[transition-state theory on HSE06-D3(BJ)//r²SCAN+rVV10 with a ωB97M-V cluster correction] α-cristobalite SiO2(101) surface with 4.9 NH2/nm², reaction N-H* + SiH3(NiPr2) → N-SiH3* + HNiPr2 (first ligand exchange), slab area 1.63 nm² per cell (remark: r2SCAN+rVV10 missed its lab check on barriers; the surface is metastable, as it has a lower form): log_10 k(100 °C) for barrier crossing by the adsorbed reactant (k in s⁻¹) = -6.2, log_10 k(200 °C) for barrier crossing by the adsorbed reactant (k in s⁻¹) = -2.4, log_10 k(300 °C) for barrier crossing by the adsorbed reactant (k in s⁻¹) = 0.1, log_10 k(400 °C) for barrier crossing by the adsorbed reactant (k in s⁻¹) = 1.8
[transition-state theory on rev-vdW-DF2//r²SCAN+rVV10] otherwise unpassivated Si(001)-(2×1), reaction Si2H5* → SiH2* + SiH3* (decomposition of an adsorbed fragment; the group's SiH3 moves to a surface Si atom that is three or more bonds from its site, and its Si atom bonds to a surface Si atom that is bonded to its site) at neighbouring atoms of two dimers in one row (Si-Si2H5 and Si-H), periodic surface cell, 2.36 nm² (remark: r2SCAN+rVV10 missed its lab check on barriers; a bare dimer is flat rather than buckled in some state; a spin crossing wasn't calculated; an unconfirmed saddle): lg(k/s⁻¹) at 400 °C = 6.1, lg(k/s⁻¹) at 600 °C = 7.6, lg(k/s⁻¹) at 800 °C = 8.6, lg(k/s⁻¹) at 1000 °C = 9.3
[transition-state theory on r²SCAN+rVV10] hydrogen-passivated (2×1) reconstruction of the silicon (001) surface, outside the reaction site, reaction SiH2Cl2(g) → SiHCl2* + H* (dissociative adsorption; SiHCl2 goes to the Ge atom and H to the Si atom) at the two atoms of one dimer (bare Si and bare Ge), periodic surface cell, 2.36 nm² (remark: this method missed its lab check on barriers): base-10 logarithm of the rate constant (s⁻¹) at 800 °C, with the adsorbed state as the initial state = 11.3, base-10 logarithm of the rate constant (s⁻¹) at 1000 °C, with the adsorbed state as the initial state = 11.4
[transition-state theory on rev-vdW-DF2//r²SCAN+rVV10] clean Si(001)-2×1, with one P atom in the nearest like top site that isn't bonded to the site, reaction PH3(g) → PH2* + H* (dissociative adsorption) at the two atoms of one dimer (bare Si and bare Si), 2.36 nm² cell (remark: r2SCAN+rVV10 missed its lab check on barriers; the adsorbed state is at another site): base-10 logarithm of the rate constant (s⁻¹) at 400 °C, with the adsorbed state as the initial state = 7.6, base-10 logarithm of the rate constant (s⁻¹) at 600 °C, with the adsorbed state as the initial state = 8.7, base-10 logarithm of the rate constant (s⁻¹) at 800 °C, with the adsorbed state as the initial state = 9.4, base-10 logarithm of the rate constant (s⁻¹) at 1000 °C, with the adsorbed state as the initial state = 9.9
[transition-state theory on RPBE//r²SCAN+rVV10] H-terminated Ge(100)-(2×1) (one H per dimer atom), etch step (*Ge)2(*GeH)GeF + HF(g) + NH3(g) → (*Ge)2GeF2 + *GeH2 + NH3(g) (HF breaking the Ge-Ge dimer bond, with NH3 as the proton's relay), supercell cross-section 1.28 nm² (remark: r2SCAN+rVV10 missed its lab check on barriers): log10 of the forward rate constant (s⁻¹) at 25 °C, starting from the adsorbed reactant = -4.8, log10 of the forward rate constant (s⁻¹) at 250 °C, starting from the adsorbed reactant = 2.5, log10 of the forward rate constant (s⁻¹) at 600 °C, starting from the adsorbed reactant = 6.3